NiMnTaO6 [P42nm]
functional: HSE06
maximum absolute site-projected moment within Mn spheres: 2.64 μB
maximum absolute site-projected moment within Ni spheres: 0.96 μB

Heusler CuAuZn2 [Fm-3m]
functional: r2SCAN
average QTAIM atomic volume of Cu: 12.9 Å3
average QTAIM atomic volume of Au: 20.2 Å3
average QTAIM atomic volume of Zn: 11.7 Å3